Task: estimate the PBEsol ΔSCF on r2SCAN+rVV10 geometries result for a Si atom (in C4H13N2Si; bonded to H and 2 N, and to O of the surface) of reacted SiH(NMe2)3 (split into C4H13N2Si (on Hf and O) and C2H6N (on Hf)) on clean monoclinic HfO2(001) surface (θ = 0.95 nm⁻²) (remark: not checked against measurements; the surface is metastable, as it has a lower form; other products may be lower).
Answer: Si 2p3/2 core-level shift relative to Si bonded to H and 3 N in gas-phase SiH(NMe2)3 0.56 eV